Calculated properties

- Pb₄FeRuTa₂O₁₂ (I4/mmm): r2SCAN DOS within ~0.4 eV of E_F 0.131 states/eV per atom, near-E_F spin polarization -95.88 %, largest atomic spin magnetic moment 3.728 Bohr magnetons
- double perovskite Ba₂ZnMoO₆, 8 GPa: PET-MAD-S 1.6+D3(BJ) (machine-learned potential) volume per atom 12.5 Å^3/atom
- TaWC2 (R-3m): SCAN N(E_F) 0.351 states/eV per atom, average Fermi velocity 8.095 10⁵ m/s
- GaAl₂N₃ (P3m1), +1.5% shear deformation between [112̄0] and [11̄00]: PBEsol (remark: without LO-TO splitting) highest phonon wavenumber at q = 0 (without LO–TO splitting) 773 cm^-1
- ZrMoC₂ (P4/mmm), -0.75% (001) biaxial strain: PBEsol DOS within ~0.2 eV of E_F 0.413 states/eV per atom, average Fermi velocity 6.360 10⁵ m/s, ⟨σ_∥⟩ (tension positive) -5.528 GPa
- Zr4SSe5Te2 (Pm): PBE+D3(BJ) volume per atom 25.2 Å^3/atom
- ZnSnO3 (R32): MACE-MPA-0 (machine-learned potential) elastic tensor component C44 46.33 GPa, Poisson's ratio from the Hill-averaged bulk and shear moduli 0.357, longitudinal sound velocity v_l (polycrystalline) 5.861 km s⁻¹, v_t (polycrystal) 2.767 km s⁻¹, Debye temperature from elastic constants 406.6 K
- CaCdO₂ (P4/mmm): PBE DOS within ~0.2 eV of E_F 0.088 states/eV per atom
- β-quartz GeO₂: r2SCAN calculated min. direct gap 3.701 eV [lab value: GeO2 (rutile, P42/mnm): band gap 4.68 eV]
- SrNi3Tl3 (Pmmn): PBE net magnetic moment μ 0.00 μ_B/atom
- LiIn (Pm3̄m): PBE+D3(BJ) calculated bandgap 0.00 eV
- MgSnN₂ (R3m): BLYP G_Hill 51.75 GPa, VRH Young's modulus 131.5 GPa, elastic tensor component C11 189.7 GPa, elastic tensor component C12 65.11 GPa, elastic tensor component C13 38.25 GPa, elastic tensor component C33 197.9 GPa